With Boltzmann equation in r²SCAN+rVV10, we obtain for Cu2HgSnSe3S (Cm) a mode-averaged phonon linewidth normalized by frequency at 300 K in r2SCAN with van der Waals corrections of 5.1 %.

With Boltzmann equation in r²SCAN+rVV10, we obtain for Cu7Te4 (P-3m1) a mode-averaged phonon linewidth normalized by frequency at 300 K in r2SCAN with van der Waals corrections of 10.0 %.